First-principles data

| compound | space group | system | method | remark | total magnetic moment per cell [μB] | largest on-site spin moment [μB] |
|---|---|---|---|---|---|---|
| Ca2Al2Se5 | #164 | neutral Se vacancy (6-fold site), simulation box of 36 atoms | rev-vdW-DF2 | doubtful | 0.357 | 0.008 |
| PuNTe | #129 | Sb replacing Te, 12.5% Sb-doped | HSE06+D3(BJ) | - | 30.11 | 3.915 |